DFT results

Crystal; Space group; Functional; Shear modulus [GPa]; Young's modulus [GPa]
TiGeO3; R-3; r²SCAN+U; 24; 60
CoY; Pm-3m; r2SCAN meta-GGA; 49; 121
KInSe; P63mc; r²SCAN+rVV10; 11; 28
strontium scandate; Cmcm; r2SCAN meta-GGA; 86; 217
CuNbS3; Pnma; r2SCAN meta-GGA; 26; 66
GaV8C4; C2/m; r²SCAN+rVV10; 90; 238
Ga2Co5La2; R-3m; r2SCAN meta-GGA; 36; 96
AlGaS3; Cmc21; r²SCAN+rVV10; 26; 67